compound; symmetry; functional; calculated lowest direct bandgap [eV]
Cr3InSe3; P63/m, hexagonal; DFT-HSE06; 1.35